Calculated properties

WMo [P21/m]; OFR2; electronic DOS in a window of about ±0.4 eV centered on the Fermi energy: 0.557 states/eV per atom
SnGeTe3 [P-31m]; LDA; electronic DOS in a window of about ±0.4 eV centered on the Fermi energy: 0.326 states/eV per atom; G_Hill: 12.74 GPa; E_Hill: 33.98 GPa; C11: 65.31 GPa; C12: 27.80 GPa; C13: 22.06 GPa
Mn4Rh4BiSb3 [P-43m]; GGA-PBEsol; electronic DOS in a window of about ±0.4 eV centered on the Fermi energy: 0.647 states/eV per atom; spin polarization near E_F: 15.81 %; G_Hill: 32.40 GPa; E_Hill: 89.50 GPa; maximum zone-centre vibrational frequency of the computational cell: 224.9 cm^-1; maximum local spin moment: 3.557 μ_B
Sr3Ca3Pt3Ag2Au [C2]; GGA-PBEsol; electronic DOS in a window of about ±0.4 eV centered on the Fermi energy: 0.408 states/eV per atom
CuPt4 [Fmmm]; GGA-PBEsol; electronic DOS in a window of about ±0.4 eV centered on the Fermi energy: 1.269 states/eV per atom; maximum zone-centre vibrational frequency of the computational cell: 233.2 cm^-1
In3SbS2 [Fmmm]; HSE; electronic DOS in a window of about ±0.4 eV centered on the Fermi energy: 0.265 states/eV per atom
Sr2Ag2PSb [Amm2]; r²SCAN; electronic DOS in a window of about ±0.4 eV centered on the Fermi energy: 0.056 states/eV per atom
Ba3SrPd4Ag2 [C2]; r²SCAN; electronic DOS in a window of about ±0.4 eV centered on the Fermi energy: 0.399 states/eV per atom; maximum zone-centre vibrational frequency of the computational cell: 141.1 cm^-1; mixing energy relative to Sr2Pd2Ag and Ba2Pd2Ag in the Immm structure: 3.603 meV atom⁻¹